crystal & functional & remark & result \\
\hline
Fm-3m KCl(100)/P4_2/mnm MgF2(110) stack & r2SCAN+rVV10 & - & ideal work of separation (W_sep) 0.369 J m⁻²; shortest nearest-neighbor distance across the interface 2.77 Å; interfacial dipole shift -0.801 eV \\
GaAs/Al0.9375Ga0.0625As0.8125P0.1875 heterojunction (substrate: GaAs(001)) & HSE06+SOC & - & ΔE_c (second layer relative to the first layer) 0.0323 eV; ΔE_v (first layer relative to the second layer) 0.625 eV; calculated band gap of the first layer 1.30 eV; calculated band gap of the second layer 1.96 eV \\
C2/m Al2O3(100) on Fd-3m Ge(110), fit 2 & r2SCAN+rVV10 & - & ideal work of separation (W_sep) 0.313 J m⁻²; shortest nearest-neighbor distance across the interface 2.98 Å; interfacial dipole shift 0.259 eV \\
Fd-3m MgCu2(110)/F-43m BeS(110) & r2SCAN+rVV10 with HSE06 band edges & this method failed a lab check: a barrier's change between two metals on one substrate & electron Schottky barrier 1.53 eV; hole Schottky barrier 2.54 eV \\
I-42d CaGeN2(100) on a Cm AlGa3N4(010) [wurtzite (11-20)] substrate & r2SCAN+rVV10 with HSE06 band edges & - & ΔE_v (film relative to the substrate) 0.132 eV; ΔE_c (film relative to the substrate) 0.408 eV \\
Ia-3 Dy2O3(110) on Pca21 ZrO2(110) & r2SCAN+rVV10 & - & ideal work of separation (W_sep) 3.25 J m⁻²; shortest nearest-neighbor distance across the interface 2.09 Å; interfacial dipole shift -1.10 eV \\
Ia-3 La2O3(110)/P31c Si3N4(10-10) stack & r2SCAN+rVV10 & - & ideal work of separation (W_sep) 2.50 J m⁻²; shortest nearest-neighbor distance across the interface 1.63 Å; interfacial dipole shift -3.03 eV \\
Li in Al at 750 K & r²SCAN & - & ΔG_seg at grain boundaries -0.216 eV; segregation energy at the most favorable site -0.215 eV; lattice volume expansion per solute atom 0.277 Å³ \\
GeI2/Mo0.75W0.25Se2 heterobilayer & r2SCAN+rVV10 with HSE06 band edges & this method failed a lab check: barrier for holes & ΔE_v (bottom layer relative to the top layer) 0.724 eV \\
P-3m1 La2O3(0001)/C2/m Sc2Si2O7(010) stack & r2SCAN+rVV10 & - & ideal work of separation (W_sep) 1.49 J m⁻²; shortest nearest-neighbor distance across the interface 2.07 Å; interfacial dipole shift -0.0658 eV \\
BN on PtO2 & HSE06 with r2SCAN's spin-orbit shift & - & calculated band gap of the bottom layer 3.43 eV; calculated band gap of the top layer 5.65 eV \\
I4/mmm Rb2HgO2(001) on a Pn-3m Cu2O(110) substrate & r2SCAN+rVV10 with HSE06 band edges & - & ΔE_v (film relative to the substrate) -2.16 eV; ΔE_c (film relative to the substrate) -0.717 eV \\